Simulation summary

We ran r²SCAN+rVV10 on the etch step (*Si)2(*SiH)Si(OH) + HF(g) → (*Si)(*SiH)SiF(OH) + *SiH (HF breaking the Si-Si back bond) on hydrogen-passivated Si(100)-2×1 surface with one hydrogen atom on each dimer atom (1.18 nm² cell) and found that its change in the cell's outward dipole (at the transition state, from the surface before the step) is -0.15 e Å, its Hirshfeld charge of the reacting F atom (at the transition state) is -0.21 e, its Hirshfeld charge of the reacting H atom (at the transition state) is 0.01 e and its change in the cell's outward dipole (with the products adsorbed, from the surface before the step) is 0.01 e Å.

When the gas-phase dissociation Rh(C5Me5)(CO)2⁺ → Rh(C5Me5)(CO) + CO⁺ is calculated with ωB97M-V//ωB97X-D3(BJ) (remark: not checked against measurements; a ground state's spin is unsure), the dissociation energy at 0 K is 9.82 eV.

When the reaction O-H* + HfCp(NMe2)3 → O-Hf(C5H5)(NMe2)2* + HNMe2 (HfCp(NMe2)3 = (cyclopentadienyl)tris(dimethylamido)hafnium) on OH/NH-covered β-Si3N4(0001), with 6.0 OH nm⁻² and 6.0 NH nm⁻² (1.50 nm² cell, gas at 10 Pa) is calculated with transition-state theory on optB88-vdW//r²SCAN+rVV10 (remark: r2SCAN+rVV10 missed its lab check on sticking probabilities; an upper limit; no saddle was found; the slab has a lower form), the log10 of the net rate per site in s⁻¹, ignoring competing reactions (150 °C) is 4.1, the log10 of the net rate per site in s⁻¹, ignoring competing reactions (250 °C) is 4.1, the log10 of the net rate per site in s⁻¹, ignoring competing reactions (350 °C) is 4.0 and the log10 of the net rate per site in s⁻¹, ignoring competing reactions (450 °C) is 4.0.

When adsorbed AlCl on Al/Ir-terminated IrAl(110) is calculated with rev-vdW-DF2 (remark: this method missed its lab check), the adsorption energy (negative if bound) is -3.32 eV and the formation energy (against Al(s), HCl(g) and H2(g)) is -2.94 eV.

We ran DFT-LDA on C-substituted anatase TiO2 (1 C on Ti sites per 8 formula units) (stress-free, space group P1, the ideal anatase cell's axes a ≤ b) (remark: the same calculation in r2SCAN+rVV10 missed its lab check; the cell is polar, so this may be a frozen ferroelectric's response) and found that its soft-mode frequency along a is 280 cm-1, its soft-mode frequency along b is 252 cm-1, its soft-mode frequency along c is 280 cm-1, its soft-mode share of the ionic permittivity along a is 0.19, its soft-mode share of the ionic permittivity along b is 0.13 and its soft-mode share of the ionic permittivity along c is 0.12.

We ran r²SCAN-D4//PBE0-D3(BJ) on the gas-phase reaction BiH2(OSiMe3) → BiH + SiMe3(OH) (remark: not checked against measurements; the products need a change of spin) and found that its activation enthalpy at 298 K (one step) is 148.2 kJ/mol.

We ran r²SCAN+rVV10 on one CO molecule in SiO2 (amorphous, low density) (at one cell's bottleneck, in a ring of 8 Si and 8 O atoms, centred 2.4 Å from the nearest atom of the undisturbed glass, closest contact C to O 2.61 Å) (remark: the glass is a bond-switching model) and found that its length of the hop over the barrier is 4.3 Å, its largest net move of an atom of the glass in the hop over the barrier is 0.3 Å, its barrier of that single hop from its shallower side (at coarser settings) is 0.27 eV and its barrier of that single hop from its deeper side (at coarser settings) is 0.66 eV.

We ran DD-r²SCAN on copper at the silicon position (CuSi) in 3C-SiC (space group F-43m, #216) (in its lowest form at each charge) (remark: the spin is unsure; not checked against measurements) and found that its relaxation volume (charge +1, Fermi level at the valence band top) is 2.8 Å³, its relaxation volume (charge +1, Fermi level at the conduction band bottom) is 2.5 Å³, its slope of the formation energy with tensile biaxial strain in the (001) plane (charge +1, Fermi level at the valence band top) is -55 meV/%, its slope of the formation energy with tensile strain under uniaxial stress along [110] (charge +1, Fermi level at the valence band top, minimum over orientations) is -52 meV/% and its slope of the formation energy with tensile strain under uniaxial stress along [110] (charge +1, Fermi level at the valence band top, maximum over orientations) is -6 meV/%.

When the gas-phase reaction HfF4(thf) → HfF4 + THF (thf: tetrahydrofuran) is calculated with PBE0-D3(BJ), the Hf-O distance to the leaving ligand in the reactant is 2.298 Å, the total Wiberg-Mayer bond order to the leaving ligand is 0.29, the relaxed force constant of the bond that breaks is 91 N/m, the Bader charge on the leaving ligand in the reactant is 0.07 e and the electronic dissociation energy to unrelaxed fragments is 127 kJ/mol.

When Ce-alloyed polar Pca2₁ ZrO2 with Ce on 6.25% of cation sites ((111) film at +3% biaxial strain, one quasi-random Zr30Ce2O64 cell, uniform polarization reversal through the tetragonal structure) is calculated with HSE06 on r²SCAN+rVV10 geometries (remark: the tetragonal structure is distorted), the calculated band gap (at the transition state) is 4.0 eV.

When the reaction Mo(CO)6 → Mo(CO)5* + CO* at a full inhibitor layer of trimethoxy(propyl)silane (bound by Si(nPr)(OMe)3 → SiC5H13O2* + CH2O* + ½ H2; 2.0 per nm²) on clean (110) surface of molybdenum (1.54 nm² cell) is calculated with r²SCAN+rVV10 (remark: not checked against measurements; from a constrained structure, not a true saddle; other bonds change too; the inhibitors move aside, over an unknown barrier; the top may be a constrained point on the way into the layer), the transition-state energy (relative to the separated reactants) is 0.28 eV and the shift of the transition-state energy by the inhibitor (inhibited less uninhibited surface, each at its best site) is 5.59 eV.

When an O atom (bonded to 2 In and 2 Ga; to 2 In and 1 Ga without the defect; 3.88 Å from the defect) at an O vacancy holding one H (charge -1; as H on metal; the missing O was bonded to 1 Ga and 2 Zn; nearest metals Zn at 1.3 Å, Zn at 1.6 Å, Ga at 1.7 Å, In at 3.1 Å and Zn at 3.5 Å) in amorphous InGaZnO4 of low density (5.24 g/cm³) is calculated with DFT (r2SCAN) (remark: not checked against measurements; a learned potential made the glass; metals trap two of the electrons, and in HSE06 such forms are almost never as stable as charge +1; without the cell's charged background, about 0.2 eV higher per unit of positive charge; with the core hole its sign may differ), the initial-state O 1s binding-energy shift (relative to its element's mean in the defect-free film) is 0.01 eV and the initial-state O 1s binding-energy shift (relative to the same atom without the defect) is 0.09 eV.